Simulation summary

We ran PBEsol ΔSCF on r2SCAN+rVV10 geometries on a surface Ru atom (bonded to 9 Ru, and to Cl of the adsorbate; 1.2 Å below the adsorbate-free surface's top heavy atom; one of 2 alike) beside reacted SOCl2 (split into OS (on Ru) and 2 × Cl (on Ru)) on Ru(0001), with a quarter layer of O in hcp hollows (2×2) (coverage 0.99 per nm²) (remark: other products may be lower) and found that its Fermi-referenced Ru 3d5/2 XPS binding energy calibrated to a single measured peak is 279.67 eV and its Ru 3d5/2 core-level shift with respect to the substrate line is -0.32 eV.